Relaxed structures from a DFT study of the recoil ejection of HfF2 from the surface of initially bare monoclinic HfO2(-111), then modified (O replaced by 2 F: 10.7 per nm²)

They can include metastable forms, forms that only their symmetry keeps from distorting, and reference structures, such as a clean host or a free molecule. Many lattices were held, and may come from another functional. Learned potentials proposed many of the starting structures, and made any amorphous part.

A slab (28 F, 36 Hf and 58 O atoms), relaxed in r2SCAN with the first 36 atoms held:
122
Lattice="11.8704 0 0 -4.9449 11.0328 0 0 0 25.7" pbc="T T F"
O 7.925 3.174 2
O 2.319 6.852 2
O -3.286 10.529 2
O 10.59 0.415 2.448
O 4.985 4.093 2.448
O -0.62 7.771 2.448
O 4.385 0.5 2.553
O -1.22 4.177 2.553
O 5.045 7.855 2.553
O 8.164 0.628 2.949
Hf 9.442 2.306 2.904
O 2.559 4.306 2.949
Hf 3.837 5.984 2.904
O -3.046 7.983 2.949
Hf -1.768 9.662 2.904
O 1.771 1.988 3.135
O 8.036 5.665 3.135
O 2.431 9.343 3.135
Hf 3.791 2.556 3.16
Hf -1.815 6.234 3.16
Hf 4.451 9.911 3.16
Hf 6.25 0.095 3.445
Hf 0.579 0.316 3.425
Hf 0.645 3.773 3.445
Hf 6.844 3.994 3.425
Hf 6.91 7.45 3.445
Hf 1.239 7.671 3.425
O 5.826 2.099 3.943
O 0.221 5.776 3.943
O 6.486 9.454 3.943
O -0.571 2.208 4.154
O 5.695 5.886 4.154
O 0.089 9.564 4.154
O 8.513 3.061 4.492
O 2.908 6.738 4.492
O -2.697 10.416 4.492
O 3.718 2.894 5.136
O -1.857 6.622 5.126
O 4.393 10.295 5.099
O 6.638 0.165 5.49
O 1.043 3.845 5.503
O 7.287 7.471 5.466
O 0.226 0.319 5.685
O 6.511 3.982 5.744
O 0.902 7.621 5.736
Hf 6.159 9.373 6.027
Hf 5.457 2.035 6.05
Hf -0.109 5.73 6.077
O 4.237 0.399 6.222
Hf -0.295 2.262 6.224
O -1.383 4.127 6.161
O 4.87 7.772 6.163
Hf 0.379 9.609 6.221
Hf 5.984 5.962 6.301
Hf 8.541 3.57 6.462
Hf 2.945 7.156 6.479
Hf -2.714 10.843 6.473
O 9.673 1.706 6.618
O 4.063 5.343 6.597
O -1.51 9.065 6.577
Hf 8.39 0.109 6.69
Hf -2.824 7.529 6.693
Hf 2.786 3.759 6.792
O 2.436 9.183 7.037
O -3.937 9.286 7.01
O 1.676 1.861 7.127
O 8.041 5.572 7.087
O 7.249 1.941 7.231
O 1.636 5.57 7.325
O 4.435 2.772 7.627
O -1.104 6.619 7.643
O 5.085 10.188 7.563
F -0.25 2.964 8.305
F 0.514 9.971 8.307
O 6.128 6.613 8.353
F 2.55 0.042 8.533
O 8.871 3.643 8.537
O 3.309 7.289 8.586
O 7.979 0.061 8.825
F -0.063 0.53 8.752
F -3.106 7.491 8.784
O 2.443 3.627 8.937
O 6.416 3.817 9.123
Hf 2.218 9.02 9.145
Hf 7.673 5.384 9.182
Hf 1.54 1.705 9.252
Hf 7.684 2.116 9.301
O 0.923 7.413 9.445
F 4.23 5.232 9.542
Hf 5.072 10.751 9.512
Hf 2.091 5.712 9.57
Hf 4.556 3.193 9.709
F -0.017 5.108 9.699
Hf -1.145 7.036 9.657
F 6.486 9.043 9.655
F 5.835 1.524 9.946
O 9.605 1.643 9.956
Hf 5.046 7.342 9.972
O -2.367 5.507 10.123
F -1.262 9.051 10.067
O 4.013 9.15 10.09
Hf -1.543 3.573 10.25
F 3.254 1.695 10.318
F 0.308 2.527 10.607
F 6.493 6.017 10.742
F 1.338 0.029 10.774
F 8.194 3.396 10.898
F 1.303 9.583 10.934
F 3.338 6.849 11.002
F 1.921 4.842 11.248
F -3.462 7.851 11.206
F 5.875 10.741 11.41
F 4.821 3.604 11.535
F -0.599 7.347 11.638
F 5.822 8.136 11.773
Hf 7.475 9.448 11.78
Hf -0.451 9.472 12.043
F -1.368 3.769 12.099
F 4.671 0.303 12.212
F -2.381 9.636 12.543
F 7.15 9.614 13.614
F 0.297 8.957 13.674
